At the a calculation of effective masses (r2SCAN on HSE06's structure, without spin-orbit coupling) level, Ho12Si5S28 (#1) shows a density-of-states mass of the electrons of 2.04 mₑ, a density-of-states mass of the holes of 5.40 mₑ, a mean hole mass of 3.78 mₑ, an electrons' least distance to the next band, among the states near their edge of 0.30 eV, an electron mass in the lightest direction of 1.23 mₑ and an electron mass in the heaviest direction of 4.78 mₑ. According to r2SCAN+rVV10, BaGeSi3O9 (#188) has a density-of-states mass of the electrons of 0.54 mₑ, a density-of-states mass of the holes of 6.90 mₑ, an electrons' least distance to the next band, among the states near their edge of 1.23 eV, an electron mass in the lightest direction of 0.43 mₑ, an electron mass in the heaviest direction of 0.63 mₑ and a distance from the electrons' edge to the other spin's of 0.00 eV. At the r2SCAN level, Ba3(AsO4)2 (barium arsenate) (#166) shows a density-of-states mass of the electrons of 0.44 mₑ, a density-of-states mass of the holes of 6.07 mₑ, an electrons' least distance to the next band, among the states near their edge of 0.67 eV, an electron mass in the lightest direction of 0.39 mₑ, an electron mass in the heaviest direction of 0.47 mₑ and a distance from the electrons' edge to the other spin's of 0.00 eV. At the a calculation of effective masses (r2SCAN on HSE06's structure, without spin-orbit coupling) level, SrAl4O7 (strontium dialuminate) (#15) shows a density-of-states mass of the electrons of 0.44 mₑ, a density-of-states mass of the holes of 6.53 mₑ, a mean hole mass of 2.05 mₑ, an electrons' least distance to the next band, among the states near their edge of 2.40 eV, an electron mass in the lightest direction of 0.42 mₑ and an electron mass in the heaviest direction of 0.45 mₑ. At the r2SCAN, without spin-orbit coupling, at 300 K level, ilmenite-type magnesium metagermanate shows a density-of-states mass of the electrons of 0.36 mₑ and a density-of-states mass of the holes of 10.87 mₑ. According to r2SCAN+rVV10, ilmenite-type zinc metastannate has a density-of-states mass of the electrons of 0.23 mₑ, a density-of-states mass of the holes of 12.18 mₑ, an electrons' least distance to the next band, among the states near their edge of 3.95 eV, an electron mass in the lightest direction of 0.23 mₑ, an electron mass in the heaviest direction of 0.24 mₑ and a distance from the electrons' edge to the other spin's of 0.00 eV. At the a calculation of effective masses (r2SCAN on HSE06's structure, without spin-orbit coupling) level, ordered Ba0.75Sr0.25O (#221) shows a density-of-states mass of the electrons of 1.19 mₑ, a density-of-states mass of the holes of 3.95 mₑ, a mean hole mass of 1.04 mₑ, an electrons' least distance to the next band, among the states near their edge of 0.00 eV, an electron mass in the lightest direction of 0.51 mₑ and an electron mass in the heaviest direction of 0.51 mₑ. At the r2SCAN+rVV10 level, CuAlTeSe (#9) shows a density-of-states mass of the electrons of 0.15 mₑ, a density-of-states mass of the holes of 0.68 mₑ, an electrons' least distance to the next band, among the states near their edge of 0.21 eV, an electron mass in the lightest direction of 0.15 mₑ, an electron mass in the heaviest direction of 0.16 mₑ and a distance from the electrons' edge to the other spin's of 0.00 eV. According to a calculation of effective masses (r2SCAN on HSE06's structure, without spin-orbit coupling), SrCu2SiS4 (#152) has a density-of-states mass of the electrons of 0.57 mₑ, a density-of-states mass of the holes of 1.98 mₑ, a mean hole mass of 1.62 mₑ, an electrons' least distance to the next band, among the states near their edge of 0.00 eV, an electron mass in the lightest direction of 0.43 mₑ and an electron mass in the heaviest direction of 0.57 mₑ. At the r2SCAN level, CaSc2S4 (Pnma) shows a density-of-states mass of the electrons of 0.83 mₑ, a density-of-states mass of the holes of 1.27 mₑ, an electrons' least distance to the next band, among the states near their edge of 0.17 eV, an electron mass in the lightest direction of 0.36 mₑ, an electron mass in the heaviest direction of 1.62 mₑ and a distance from the electrons' edge to the other spin's of 0.00 eV. According to r2SCAN+U+rVV10, without spin-orbit coupling, at 300 K, hexagonal perovskite barium nickelate has a density-of-states mass of the electrons of 6.52 mₑ and a density-of-states mass of the holes of 7.86 mₑ. According to r2SCAN, MgHgS2 (P-4m2) has a density-of-states mass of the electrons of 0.19 mₑ, a density-of-states mass of the holes of 1.81 mₑ, an electrons' least distance to the next band, among the states near their edge of 2.63 eV, an electron mass in the lightest direction of 0.18 mₑ, an electron mass in the heaviest direction of 0.22 mₑ and a distance from the electrons' edge to the other spin's of 0.00 eV. According to r2SCAN, InGa2AlO6 (C2/c) has a density-of-states mass of the electrons of 0.29 mₑ, a density-of-states mass of the holes of 5.93 mₑ, an electrons' least distance to the next band, among the states near their edge of 3.33 eV, an electron mass in the lightest direction of 0.28 mₑ, an electron mass in the heaviest direction of 0.31 mₑ and a distance from the electrons' edge to the other spin's of 0.00 eV. According to r2SCAN+rVV10, KBaBiWO6 (#216) has a density-of-states mass of the electrons of 2.50 mₑ, a density-of-states mass of the holes of 0.84 mₑ, an electrons' least distance to the next band, among the states near their edge of 0.29 eV, an electron mass in the lightest direction of 1.08 mₑ, an electron mass in the heaviest direction of 1.08 mₑ and a distance from the electrons' edge to the other spin's of 0.00 eV. According to r2SCAN, Rb2TiP2 (#72) has a density-of-states mass of the electrons of 2.31 mₑ, a density-of-states mass of the holes of 0.99 mₑ, an electrons' least distance to the next band, among the states near their edge of 0.03 eV, an electron mass in the lightest direction of 1.55 mₑ, an electron mass in the heaviest direction of 3.88 mₑ and a distance from the electrons' edge to the other spin's of 0.00 eV. According to r2SCAN, Ba5Sb2O2 (#12) has a density-of-states mass of the electrons of 1.72 mₑ, a density-of-states mass of the holes of 4.58 mₑ, an electrons' least distance to the next band, among the states near their edge of 0.26 eV, an electron mass in the lightest direction of 0.53 mₑ, an electron mass in the heaviest direction of 5.24 mₑ and a distance from the electrons' edge to the other spin's of 0.00 eV. At the r2SCAN level, half-Heusler TiPtSn shows a density-of-states mass of the electrons of 1.91 mₑ, a density-of-states mass of the holes of 4.21 mₑ, an electrons' least distance to the next band, among the states near their edge of 0.00 eV, an electron mass in the lightest direction of 0.82 mₑ, an electron mass in the heaviest direction of 0.82 mₑ and a distance from the electrons' edge to the other spin's of 0.00 eV. According to r2SCAN, HgGa2Te2 (#166) has a density-of-states mass of the electrons of 0.52 mₑ, a density-of-states mass of the holes of 0.46 mₑ, a mean hole mass in r2SCAN of 0.26 mₑ, an electrons' least distance to the next band, among the states near their edge of 0.62 eV, an electron mass in the lightest direction of 0.19 mₑ and an electron mass in the heaviest direction of 0.30 mₑ. At the r2SCAN+rVV10 level, CuAlTeS (#9) shows a density-of-states mass of the electrons of 1.05 mₑ, a density-of-states mass of the holes of 0.75 mₑ, an electrons' least distance to the next band, among the states near their edge of 0.00 eV, an electron mass in the lightest direction of 0.42 mₑ, an electron mass in the heaviest direction of 0.50 mₑ and a distance from the electrons' edge to the other spin's of 0.00 eV. According to r2SCAN+rVV10, MgSiAsP (I212121) has a density-of-states mass of the electrons of 0.35 mₑ, a density-of-states mass of the holes of 0.46 mₑ, an electrons' least distance to the next band, among the states near their edge of 1.06 eV, an electron mass in the lightest direction of 0.34 mₑ, an electron mass in the heaviest direction of 0.38 mₑ and a distance from the electrons' edge to the other spin's of 0.00 eV. According to r2SCAN, without spin-orbit coupling, at 300 K, TlIn3S5 (C2/m) has a density-of-states mass of the electrons of 1.16 mₑ and a density-of-states mass of the holes of 3.46 mₑ. According to r2SCAN+rVV10, wurtzite gallium nitride (#186) has a density-of-states mass of the electrons of 0.19 mₑ, a density-of-states mass of the holes of 2.39 mₑ, an electrons' least distance to the next band, among the states near their edge of 2.41 eV, an electron mass in the lightest direction of 0.18 mₑ, an electron mass in the heaviest direction of 0.20 mₑ and a distance from the electrons' edge to the other spin's of 0.00 eV. In experiments on GaN (P63mc), the electron mass is 0.2 m_e. According to r2SCAN, Mg2CdS3 (#43) has a density-of-states mass of the electrons of 0.27 mₑ, a density-of-states mass of the holes of 3.34 mₑ, an electrons' least distance to the next band, among the states near their edge of 0.92 eV, an electron mass in the lightest direction of 0.26 mₑ, an electron mass in the heaviest direction of 0.28 mₑ and a distance from the electrons' edge to the other spin's of 0.00 eV. At the r2SCAN, without spin-orbit coupling, at 300 K level, Al4GeC4 (#186) shows a density-of-states mass of the electrons of 0.69 mₑ and a density-of-states mass of the holes of 4.13 mₑ.